- O3/Ir(111) with 3.1 acac nm⁻² preadsorbed, 1.61 nm² cell, acac: acetylacetonate: rev-vdW-DF2 (remark: the layer rearranges into a higher form than its reference, and a lower one may exist; an adsorbed state may be short-lived; it may split as it lands; the layer has a lower arrangement that the search missed; the search may have missed a lower arrangement of the layer) shortest interfacial O–Ir bond, adsorbate O to surface Ir 1.99 angstrom, longest oxygen-oxygen bond length in the adsorbate 1.47 angstrom